Calculated properties

Task: estimate the r2SCAN+rVV10 result for RbLi2BiCl6 (space group No. 148).
Answer: hole eff. mass (ab plane) 2.9 m0 and hole effective mass along the c axis 30 m0

Task: estimate the r2SCAN+U+rVV10 result for MnInCl6 (space group No. 5).
Answer: hole mass along an axis tilted 11° from [101] 1.2 m0, hole eff. mass (b direction) 2.5 m0 and hole mass along an axis tilted 10° from [10−1] 40 m0

Task: estimate the r²SCAN result for Ra3Gd2MoO9 (space group No. 164).
Answer: hole eff. mass (ab plane) 1.3 m0 and hole effective mass along the c axis 1.7 m0

Q: What does r2SCAN+U give for RbAgNiF6 (space group No. 149)?
A: The hole eff. mass (ab plane) is 32 m0.